Simulation summary

formula, case, functional, remark, reaction energy without zero-point or thermal corrections [eV], Gibbs free energy of reaction at 200 °C and 1 bar partial pressure of each gas [eV], Gibbs free energy of reaction at 300 °C and 1 bar partial pressure of each gas [eV], Gibbs free energy of reaction at 400 °C and 1 bar partial pressure of each gas [eV]
the reaction MoO2(acac)2(g) + chd(g) → Mo(s) + C6H6(g) + 4 CH3CHO(g) + 2 CO(g), "acac: acetylacetonate, chd: 1,3-cyclohexadiene", r2SCAN+rVV10//rev-vdW-DF2, "this method missed its lab check, putting depositions too far uphill", 5.72, 1.32, 0.49, -0.32